First-principles data

compound & space group & system & functional & remark & result & observed \\
\hline
Al$_{6}$P$_{2}$As$_{3}$Sb & Cm, no. 8 & +1.6% axial strain in the [001] direction & PET-MAD-S 1.6 (machine-learned potential) & without LO-TO splitting & ω$_{max}$(Γ) 391 cm-1 & - \\
Sn$_{2}$GeSiO$_{8}$ & Cmmm, no. 65 & - & PBEsol & doubtful: it includes the strain energy of another functional's geometry & enthalpy of formation -1.91 eV/atom & - \\
BaSrTi2O6 & Imm2 & - & PBE & - & longest center-to-vertex distance in the Ba coordination polyhedron 2.963 Å & - \\
Pt$_{3}$NiSi$_{4}$ & Pm, no. 6 & +2% (010) biaxial strain & LAK & - & calculated band gap E$_{g}$ 0.00 eV & - \\
TiMo$_{2}$WS$_{8}$ & P3m1, no. 156 & - & r2SCAN+rVV10 & - & electronic DOS in a window of about ±0.4 eV centered on the Fermi energy 0.117 states/eV per atom & - \\
HfTiNb$_{2}$Si$_{4}$ & Pm, no. 6 & - & r2SCAN & - & electronic DOS in a window of about ±0.2 eV centered on the Fermi energy 0.456 states/eV per atom & - \\
TiOHCl & Pmm2 & +1.6% biaxial strain in the (001) plane & PBEsol & - & cell volume per atom 12.3 A^3/atom & - \\
SiO$_{2}$ & Ima2, no. 46 & -0.8% (001) biaxial strain & GLLB-SC & - & conduction-band effective mass 0.67 m₀ & SiO2 (amorphous): electron mass 0.5 m_e (film, tunnelling effective mass, thermally grown thin oxide, Fowler-Nordheim tunnelling) \\
Ba$_{2}$ZrTiO$_{6}$ & Fm$\bar{3}$m, no. 225 & - & SevenNet-0 (machine-learned potential) & - & cell volume per atom 14.2 A^3/atom & - \\
ordered Sn$_{1.5}$Ge$_{1.5}$N$_{4}$ & Imm2, no. 44 & - & PBEsol & - & cell volume per atom 11.6 A^3/atom & - \\
InGaAlN3 & P3m1 & - & PBE+D3 & - & enthalpy of formation -0.56 eV/atom & - \\
ordered MoS$_{0.25}$Se$_{1.75}$ & P3m1, no. 156 & - & HSE06@PBE & - & calculated band gap E$_{g}$ 1.03 eV & - \\